Computed values

C₁₀H₆Se₂ in P1̄ by rVV10 -> theoretical band gap Eg 2.04 eV
Cd3Zn5Se4Te4 in R3m, -1.5% uniaxial strain along [0001] by PBEsol (remark: doubtful: the gap is so narrow that the bands may be crossed or inverted) -> theoretical band gap Eg 0.08 eV
Li₂AgAsSeS₃ in Cm by HSE06 -> theoretical band gap Eg 2.21 eV
PtPd in Pmmn by LDA -> theoretical band gap Eg 0.00 eV
KSe3 in C2 by mBEEF -> theoretical band gap Eg 1.63 eV
BaPtTeS₆ in P3̄1m by HSE06 -> theoretical band gap Eg 0.00 eV
FePtAl2 in P4/mmm by HSE12s -> theoretical band gap Eg 0.00 eV
ordered MoTe₁.₂₅S₀.₇₅ in Cm by RS-DDH -> theoretical band gap Eg 0.95 eV
PtZn₇ in Fm3̄m by PBEsol -> theoretical band gap Eg 0.00 eV
Yb₂O₂S in P3̄m1, at 3 GPa by N12-SX (remark: 4f levels left out) -> theoretical band gap Eg 4.44 eV
C6H12N2S4Sn in C2/c by HSE06 -> theoretical band gap Eg 3.70 eV
AuSbAs in P213, at 4 GPa by HSE06 -> theoretical band gap Eg 0.00 eV
HNiOF in R3m, spins up-up-down-down by r2SCAN -> theoretical band gap Eg 2.96 eV
GeGaBiSe in P3m1, on the lattice of GeGaSbSe by rev-vdW-DF2 -> theoretical band gap Eg 0.00 eV
Ti₃Se₄Te₂ in P3m1, at 3 GPa by MS1 -> theoretical band gap Eg 0.00 eV
InGa2Sc3N6 in Amm2, -1% biaxial strain in the (001) plane by HLE16 -> theoretical band gap Eg 0.87 eV